Q: What does DFT-r2SCAN give for Lu3Si4H2 (#189)?
A: The net magnetic moment μ is 0.00 Bohr magnetons per atom.

Task: estimate the DFT-r2SCAN result for CsAsF4 (P21).
Answer: net magnetic moment μ 0.00 Bohr magnetons per atom

Q: What does r²SCAN+rVV10 give for the indium bromide InBr (#141)?
A: The net magnetic moment μ is 0.00 Bohr magnetons per atom.

Q: What does DFT-HSE06 give for the lithium magnesium hydride Li2MgH4 (#227)?
A: The net magnetic moment μ is 0.00 Bohr magnetons per atom.